## a-HfO<sub>2</sub> (6.7 OH/nm²), reaction GaCl3 → GaCl2* + Cl* at a full inhibitor layer of aniline (bound by aniline + OH* → C6H6N* + H2O; 4.2 per nm²), less one molecule per cell,, simulation cell cross-section 1.19 nm²
HSE06-D3(BJ)//r2SCAN+rVV10 results
remark: not checked against measurements; in the adsorbed product the ligand only bridges to the surface; one patch of a glass that a learned potential made
ΔE, separated reactants → adsorbed products: -0.93 eV

## clean Cu(111), reaction Ru(EtCp)2 → C14H17Ru* + H* (by C-H scission; Ru(EtCp)2 = bis(ethylcyclopentadienyl)ruthenium) at a full inhibitor layer of 1-hexene (bound by BuCHCH2 → C6H11* + ½ H2; 2.7 per nm²), less one molecule per cell,, supercell area 1.48 nm², p<sub>gas</sub> = 10 Pa
transition-state theory on optB88-vdW//r2SCAN+rVV10 results
remark: not checked against measurements; an unconfirmed saddle; with estimated vibrations
activation energy for reaction out of the adsorbed state from the Arrhenius equation at 250 °C: 1.31 eV
base-10 logarithm of the unimolecular rate constant from the adsorbed state in s⁻¹ at 250 °C: 1.3
log10(k<sub>rev</sub>/s⁻¹) at 250 °C: 5.2
log10 γ (γ = reaction probability per collision) at 250 °C: -4.4

## methylated amorphous SiO2 (a model of SiOCH), with 2.8 Si-CH3 and 1.4 OH per nm², carrying the product of O-H* + Mo(cht)(CO)3 → O-Mo(CO)3(cht·H)*, reaction Mo(CO)3(cht·H)* + H2 → MoH(CO)3(cht·H)* + H* (with that H on an atom that held the fragment), supercell area 1.45 nm², p<sub>gas</sub> = 10 Pa
transition-state theory on HSE06-D3(BJ)//r2SCAN+rVV10 results
remark: not checked against measurements; a higher saddle may lie on the way; one patch of a glass that a learned potential made; the precursor's own reaction is doubtful; the slab may have a lower form; with estimated vibrations
base-10 logarithm of the unimolecular rate constant from the adsorbed state in s⁻¹ at 250 °C: 0.9

## clean W(110), reaction MoCl5 → MoCl4* + Cl* at a full inhibitor layer of acetone (bound by acetone → C3H5O* + ½ H2; 4.7 per nm²), less one molecule per cell,, supercell area 1.48 nm², p<sub>gas</sub> = 10 Pa
transition-state theory on rev-vdW-DF2//r2SCAN+rVV10 results
remark: not checked against measurements; the inhibitors move aside, over an unknown barrier; with estimated vibrations
activation energy for reaction out of the adsorbed state from the Arrhenius equation at 400 °C: 0.51 eV
base-10 logarithm of the unimolecular rate constant from the adsorbed state in s⁻¹ at 400 °C: 9.4
log10(k<sub>rev</sub>/s⁻¹) at 400 °C: 11.7
base-10 logarithm of the per-site forward rate in s⁻¹ at 400 °C, assuming no reverse reaction: 4.1

## hydroxylated monoclinic ZrO<sub>2</sub> (-111) surface with a bridging OH density of 4.5 nm⁻², H2O adsorbed on a full inhibitor layer of ethanol (bound by EtOH + OH* → C2H5O* + H2O; 4.5 per nm²), supercell area 1.33 nm², p<sub>gas</sub> = 10 Pa
transition-state theory on rev-vdW-DF2//r2SCAN+rVV10 results
remark: r2SCAN+rVV10 missed its lab check on layers' densities and losses
log₁₀ of the equilibrium fractional surface coverage of the undissociated molecule at 250 °C, reactions excluded: -2.4

## clean Mo(110), reaction InCp → In* + C5H5* (InCp = (cyclopentadienyl)indium) at a full inhibitor layer of aniline (bound by aniline → C6H6N* + ½ H2; 2.6 per nm²), less one molecule per cell,, simulation cell cross-section 1.54 nm²
rev-vdW-DF2//r2SCAN+rVV10 results
remark: not checked against measurements
ΔE‡ relative to the separated reactants: -1.21 eV
activation energy from the adsorbed state: 0.47 eV
TS energy on the inhibited surface relative to that on the uninhibited surface, each at its best site: 1.09 eV
ΔE, separated reactants → adsorbed products: -1.77 eV

## TiN(111) terminated by a full O overlayer where the next N plane would sit, with one H per three O, reaction O-H* + CoCp(CO)2 → O-Co(CO)2* + CpH (CoCp(CO)2 = dicarbonyl(cyclopentadienyl)cobalt), supercell area 0.93 nm², p<sub>gas</sub> = 10 Pa
transition-state theory on r2SCAN+rVV10 results
remark: this method missed its lab check on sticking probabilities; a structure isn't fully relaxed; an approximate top, which may be no true saddle; its electronic state is in doubt; the path was followed in a higher electronic state
log10 of the net turnover frequency in s⁻¹ at 150 °C, neglecting competing reactions: -1.8
log10 of the net turnover frequency in s⁻¹ at 250 °C, neglecting competing reactions: -1.0
log10 of the net turnover frequency in s⁻¹ at 350 °C, neglecting competing reactions: -0.6
log10 of the net turnover frequency in s⁻¹ at 450 °C, neglecting competing reactions: -0.4

## wurtzite CoO(0001) with 5.7 bridging OH per nm² (a model of cobalt's native oxide), reaction MoCl5 → MoCl4* + Cl* at a full inhibitor layer of 3-hexyne (bound by hexyne + H* → C6H11*; 2.8 per nm²), 1.40 nm² cell
r2SCAN+rVV10 results
remark: not checked against measurements; from a constrained structure, not a true saddle; its electronic state is in doubt
ΔE‡ relative to the separated reactants: 0.25 eV
TS energy on the inhibited surface relative to that on the uninhibited surface, each at its best site: 4.33 eV

## a-Ta<sub>2</sub>O<sub>5</sub> (4.7 OH/nm²), MoCl5 adsorbed on a full inhibitor layer of trimethoxy(propyl)silane (bound by Si(nPr)(OMe)3 + H* → SiC5H13O2* + CH4O; 1.6 per nm²), less one molecule per cell,, simulation cell cross-section 1.27 nm²
r2SCAN+rVV10 results
remark: not checked against measurements; one patch of a glass that a learned potential made; the slab has a lower form
ΔE<sub>ads</sub> for the molecularly adsorbed state (negative = stable): -1.40 eV

## bare Ru(0001), reaction TiI4 → TiI3* + I* at a full inhibitor layer of aniline (bound by aniline → C6H6N* + ½ H2; 1.9 per nm²), less one molecule per cell,, 1.57 nm² cell
r2SCAN+rVV10 results
remark: not checked against measurements; other bonds change too
ΔE, separated reactants → adsorbed products: -5.93 eV

## bare a-Al<sub>2</sub>O<sub>3</sub>, tricarbonyl(trimethylenemethane)ruthenium adsorbed on a full inhibitor layer of aniline (bound by aniline → C6H6N* + H*; 2.7 per nm²), simulation cell cross-section 1.11 nm²
transition-state theory on HSE06-D3(BJ)//r2SCAN+rVV10 results
remark: not checked against measurements; one patch of a glass that a learned potential made; with estimated vibrations
Arrhenius parameter E<sub>a</sub> of molecular desorption at 250 °C: 0.97 eV
log10 of the rate constant for non-dissociative desorption in s⁻¹ at 150 °C: 6.0
log10 of the rate constant for non-dissociative desorption in s⁻¹ at 250 °C: 8.3
log10 of the rate constant for non-dissociative desorption in s⁻¹ at 350 °C: 9.7